Computed values

According to HSE06, a B–Sc defect pair (B$_{\mathrm{Al}}$–Sc$_{\mathrm{Al}}$) in 2H-AlN (charge -1, spin 1/2, about C1 symmetry, nucleus: N with 4 Al at 1.89 to 1.94 Å and 1 Sc at 2.86 Å, 2.86 Å from the atom with the most spin) has a ¹⁴N Fermi contact hyperfine constant of 22.9 MHz, a dipolar hyperfine coupling T of ¹⁴N (A∥ = A$_{iso}$ + 2T) of 1.07 MHz, a ¹⁴N quadrupole coupling constant e²qQ/h of 0.56 MHz, a quadrupolar asymmetry parameter η$_{Q}$ of 0.41, a ∫(ρ↑ − ρ↓) dV over the atom's Voronoi cell of 0.042 electrons and an integrated s spin density inside the atomic PAW sphere of 0.007 electrons.
According to PBEsol on HSE06 geometries, a Be–C defect pair (Be$_{\mathrm{B}}$–C$_{\mathrm{N}}$) in h-BN (at the measured lattice, charge +1, spin 1/2, about Cs symmetry, nucleus: N with 3 B at 1.44 to 1.45 Å, 2.49 Å from the atom with the most spin, mean of 2 alike) has a ¹⁴N Fermi contact hyperfine constant of 2.61 MHz, a dipolar hyperfine coupling T of ¹⁴N (A∥ = A$_{iso}$ + 2T) of 2.14 MHz, a ¹⁴N quadrupole coupling constant e²qQ/h of 0.41 MHz and a ∫(ρ↑ − ρ↓) dV over the atom's Voronoi cell of 0.041 electrons.